Within DFT-r2SCAN, fcc Ir(111) dosed at random with Cl to 3.9 atoms/nm² and then annealed (2-sample average, 102 Å² lateral cell) is found to have an average Ir–Cl bond length between deposited atoms and the substrate of 2.50 Å.